1. amorphous Si3N4 surface with 4.3 NH2 and 4.3 NH groups per nm², C atom (in C6MoO6; bonded to O and Mo; 4.0 Å above the adsorbate-free surface's top heavy atom) of reacted Mo(CO)6 (turned into C6H2MoNO6 (with NH2 from the slab, on Si)), adsorbate coverage of 0.86 per nm²: HSE06 ΔSCF on r2SCAN+rVV10 geometries (remark: its lab check passed, but had no case like this; one small patch, and a learned potential made the glass; the surface is metastable, as it has a lower form; other products may be lower) C 1s binding energy (referenced to the vacuum level of the adsorbate-free surface, calibrated to one measured line) 290.78 eV
2. a single Ir adatom on Ir(100): GGA-PBEsol (remark: the same calculation in r2SCAN+rVV10 missed its lab check on metal adatoms) E_ad, free-atom reference (negative for exothermic adsorption) -7.393 eV
3. fragmentation of gaseous CH2FCF2 into CF2 and CH2F⁻ upon electron capture, parent molecule: 1,1,2-trifluoroethyl radical: PBE0-D3(BJ)//ωB97X-D3(BJ) (remark: not checked against measurements) thermodynamic threshold (T = 0 K) 2.61 eV
4. diamond cubic Si (Fd-3m), Se on Si's site, charge +2, no free-carrier scattering, 1e20 defects/cm³, 300 K, relaxation-time approximation: r2SCAN + T-matrix and Boltzmann transport (remark: this method missed its lab check on dopants that give free carriers) phonon frequency at 50% cumulative lattice thermal conductivity 1.6 THz, MFP at the 50% point of the phonon thermal conductivity accumulation function 1500 nm
5. the reaction SiCl4* → SiCl3* + Cl* on Si-terminated HfSi(210) (axes b < c < a): RPBE//rev-vdW-DF2 (remark: the saddle is mainly another motion than the bond's breaking; the reactant is unbound in this method, so this means little) barrier height from the adsorbed reactant to the transition state 0.45 eV
6. one Pd atom on free-standing pristine monolayer 1T-HfSe2: HSE06+rVV10 on r2SCAN+rVV10 geometries (remark: the same calculation in r2SCAN+rVV10 missed its lab check) depth of the deepest binding site below the free-atom energy (positive if bound) 3.25 eV
7. clean (0001) surface of ruthenium, surface Ru atom (bonded to H and 9 Ru; level with the adsorbate-free surface's top heavy atom; one of 2 alike) beside reacted PhSH (split into C6H5S (on Ru) and H (on Ru)), adsorbate coverage of 0.99 per nm²: PBEsol ΔSCF on r2SCAN+rVV10 geometries (remark: its lab check passed, but had no case like this; other products may be lower) Ru 3d5/2 core-level binding energy (CLBE, Fermi-level reference, aligned to one measured peak) 279.61 eV, ruthenium 3d5/2 core-electron binding energy shift (ΔCEBE) from the same level in the substrate -0.38 eV
8. monocation [Ni(H2NSO3)(H2O)5]⁺ in water solution, octahedral, triplet, ligand bound by 1 amide N; ligand, in any protonation state: sulfamate: B3LYP-D4/C-PCM with 12 explicit outer waters mean bond length from Ni to the ligand's amide N 2.169 Å, mean Ni–O(aqua) distance 2.100 angstrom, n_HB donated to outer-shell waters 10, count of accepted hydrogen bonds from outer-sphere water 4
9. extra O atom at an interstitial site near the amorphous Al2O3/amorphous InGaZnO4 interface, 2.3 Å from interface 1 in a-InGaZnO4, bonded to 2 O for q = +2 and to 2 Ga + 1 Zn for q = -2: TASK (remark: one site in one model; the defect moves or rebonds away from this site; not converged with the cell's size; the same calculation in HSE06 missed its lab check) effective U for charge state 0 0.93 eV
10. W native oxide, modeled as a-WO3 with 4.1 OH/nm², reaction O-H* + MoO2Cl2 → O-MoO2Cl* + HCl at a full inhibitor layer of bis(dimethylamino)dimethylsilane (bound by SiMe2(NMe2)2 + 2 H* → SiC4H13N* + C2H7N; 2.0 per nm²), less one molecule per cell,, at a gas pressure of 10 Pa, in a 1.46 nm² simulation cell: transition-state theory on r2SCAN+rVV10 (remark: not checked against measurements; from a constrained structure, not a true saddle; one patch of a glass that a learned potential made; with estimated vibrations) log10 of the net rate per site in s⁻¹ at 250 °C, ignoring competing reactions 4.2, log10 of the net rate per site in s⁻¹ at 400 °C, ignoring competing reactions 4.1, log10 of the net rate per site in s⁻¹ at 550 °C, ignoring competing reactions 3.8
11. m-hafnium oxide, C-F pair (C_O–F_O), lowest formation energy configuration for each q: HSE (remark: not checked against measurements) minimum principal component of the elastic dipole tensor, charge state -1, Fermi level at the valence band maximum (positive for expansion) 5.7 eV, elastic dipole P_mid (intermediate eigenvalue, positive for outward expansion of the crystal), charge -1, E_F = VBM 6.5 eV, largest eigenvalue of the defect force-dipole tensor at charge -1, with the Fermi level at the valence band edge (positive when the defect expands the lattice) 12.8 eV
12. ZnInGaO4 (zinc indium gallium oxide) (R3m), Er at the In position, ordered model, neutral, 1e20 defects/cm³: PBEsol (partly with r2SCAN force constants) + T-matrix and Boltzmann transport (remark: the same calculation in r2SCAN missed its lab check; the real, disordered material conducts heat much less well) average rate of phonon scattering by defects at 0.5 THz 0.0052 ns⁻¹, average rate of phonon scattering by defects at 1 THz 0.090 ns⁻¹, average rate of phonon scattering by defects at 1.5 THz 0.79 ns⁻¹, average rate of phonon scattering by defects at 2 THz 44 ns⁻¹, average rate of phonon scattering by defects at 3 THz 24 ns⁻¹, average rate of phonon scattering by defects at 4 THz 30 ns⁻¹
13. product complex of the gas-phase reaction Si(CH3)2(N(CH3)2)2 + Si(NH2)(OSiH3)3 → Si(CH3)2(N(CH3)2)(NHSi(OSiH3)3) + HN(CH3)2, singlet; second reactant: a molecular model of an amino group on oxide; surface modeled: silicon oxynitride: ωB97X-D3(BJ) entropy relative to the separated reactants at 298 K and 1 bar -213.3 J/(mol K), Σq_Hirshfeld (atoms of reactant 1) 0.18 e
14. amorphous SiO2 with 4.1 OH per nm², reaction O-H* + (O)2ZrCl2* → (O)3ZrCl* + HCl (later ligand exchange; following O-H* + ZrCl4 → O-ZrCl3* + HCl and then O-H* + O-ZrCl3* → (O)2ZrCl2* + HCl; the grafted Zr is bonded to two O and one OH of the surface), 1.45 nm² cell: RPBE//r2SCAN+rVV10 (remark: not checked against measurements; one patch of a glass that a learned potential made) reaction energy to the separated products 0.87 eV, reaction energy to the adsorbed products, before desorption 0.68 eV, E_des (product) 0.19 eV
15. β-gallium oxide (C2/m), vacancy-vacancy pair (V_O–V_O), on O bonded to 3 Ga at 1.91 Å on average and O bonded to 4 Ga at 2.01 Å on average, magnetization 1 μB per cell at charge +3 and 0 μB per cell at charge +2, not the lowest-energy form at charge +2: r²SCAN (remark: one charge is never the lowest (negative U); the pair isn't bound at some charges; the host also self-traps holes; such barriers missed their lab check, and real ones can be far lower) classical hole capture barrier at charge +2 from the configuration coordinate diagram 0.04 eV, Marcus barrier for valence-band hole capture by the +2 charge state 0.04 eV
16. amorphous In-Ga-Zn oxide (In:Ga:Zn = 2:1:2), O atom (bonded to 1 In, 1 Ga and 1 Zn; 2.53 Å from the defect) at an O vacancy (charge 0; the missing O was bonded to 2 Ga and 1 Zn; nearest metals Ga at 1.4 Å, Ga at 1.7 Å, Zn at 2.0 Å, Zn at 3.0 Å and In at 3.2 Å): LAK on r2SCAN geometries (remark: such values missed their lab check; a learned potential made the glass) C_Q(¹⁷O) 4.49 MHz
17. BPSG dielectric containing three boron and two phosphorus atoms per 14 silicon atoms (represented by Si28B6P4O75), reaction B-O + H2 → B-H + H-O of one molecule with one B-O bond, at one 1.36 Å bond picked for a low product, with the attacked B bonded to 3 O, and the leaving O to 1 B and 1 Si at an angle of 149° to the bond, with the molecule beside it, before it reacts: r2SCAN+rVV10 (remark: the glass is a bond-switching model) B–O distance (attacked atom to leaving atom) 1.37 angstrom, B(attacked)–H(attacking, from the molecule) distance 3.18 angstrom, distance between the molecule's attacking and transferred hydrogen atoms 0.75 angstrom, distance between the leaving-group oxygen and the transferring hydrogen 4.22 angstrom
18. Ga3≡N• dangling bond near the SiO2/polar GaN interfaces, 0.9 Å into the GaN from interface 2, the N face, (000-1), of GaN against SiO2, total charge 0, reaction: N• + H2 → N-H + H: r2SCAN + harmonic transition-state theory (remark: one path at one site in one model; a higher saddle may be missing; only H's modes are counted; no tunnelling; not checked against measurements) hydrogen-to-deuterium isotope effect on the forward reaction rate at 125 °C 1.1, hydrogen-to-deuterium isotope effect on the forward reaction rate at 400 °C 1.3, k_r,H/k_r,D at 125 °C 0.9, k_r,H/k_r,D at 400 °C 1.1
19. cubic zinc-blende AlN with 4.17% of the cations substituted by Mg and 4.17% by Hf, fully relaxed, single Al44Mg2Hf2N48 SQS: r2SCAN+rVV10 V per cation 21.33 Å³
20. the reaction MoOCl* → MoO* + Cl* on Si-terminated Mo5Si3(110): RPBE//rev-vdW-DF2 (remark: no saddle, and the path may rise further) top of the proposed energy profile, referenced to the adsorbed reactant 0.14 eV
21. TiAl3 (I4/mmm), Pd on Ti's site: PBEsol on r2SCAN geometries (remark: not checked against measurements) Pd impurity formation energy, referenced to bulk Pd and bulk Ti 0.31 eV
22. Ge–Si oxidation reaction between HO2⁻ and the Ge(SiH3)(OH)2–SiH3 molecular cluster model of SiGe in aqueous solution, 3 extra explicit H2O, [etchant] = 1 M, multistep oxidation pathway: DLPNO-CCSD(T)/CBS//B3LYP-D4 plus ωB97M-V/SMD solvation (remark: this method missed its lab check; no saddle was found, so a constrained structure stands in for it) free energy of the Ge–O bond-forming transition state TS1 relative to the isolated reactants at 25 °C 26.5 kJ mol⁻¹
23. amorphous Ga-Zn-O with Ga:Zn = 1:2, Ga atom (neighbours O at 1.79, 1.83 and 1.85 Å; nearest metal Ga at 2.88 Å; 1.65 Å from the defect) at an O vacancy (charge +1; the missing O was bonded to 3 Ga; nearest metals Ga at 1.6 Å, Ga at 1.9 Å, Ga at 2.4 Å, Zn at 3.5 Å and Zn at 3.7 Å): LAK on r2SCAN geometries (remark: a learned potential made the glass; this form is never the stable one in HSE06) s-projected atomic spin population (PAW sphere) 0.046 electrons, p-orbital spin population in the atom's PAW sphere 0.073 electrons, n_d↑ − n_d↓ in the atom's PAW sphere 0.013 electrons
24. m-Hf0.5Zr0.5O2 (100) slab in vacuum (P21/c, 8 cation layers), layered order with Hf and Zr each on every other plane, no surface passivation: one-shot HSE06 on r2SCAN+rVV10 orbitals and geometries (remark: not checked against measurements; the k-mesh can miss a band edge) ionisation energy I (mean of top and bottom faces) 8.27 eV, E_ea averaged over the two sides 3.10 eV, calculated band gap (counting any surface states) 5.17 eV